First-principles data

Within a constant relaxation time in r2SCAN, Zn<sub>2</sub>GeS<sub>4</sub> (I-4, #82) (temperature: 300, doping: 19) is found to have a thermopower at n = 10¹⁹ cm⁻³ and T = 300 K within the constant scattering time approximation of -162 uV/K and a thermopower at 300 K for 10¹⁹ cm⁻³ hole doping within the constant scattering time approximation of 427 uV/K.